{"compound": "am-InGaZnO₄", "system": "O atom (of a hydroxyl; neighbours Ga at 1.86 Å (which has 5 O), In at 2.17 Å (6 O); H at 1.035 Å; 1.03 Å from the defect) at interstitial H (charge +1; as a hydroxyl; nearest metals Ga at 2.3 Å, Zn at 2.6 Å, In at 2.8 Å, In at 2.9 Å and In at 3.0 Å), 1 eV broadening, energies calibrated against the measured ZnO peak", "method": "LAK with a full core hole on r2SCAN geometries", "remark": "not checked against measurements; a learned potential made the glass; includes a lasting rearrangement of the glass", "oxygen K-edge photoabsorption cross section at peak 1 of 2 [Mb]": 0.73, "O K-edge XAS intensity at the top of peak 2 of 2 (as a cross section) [Mb]": 1.42}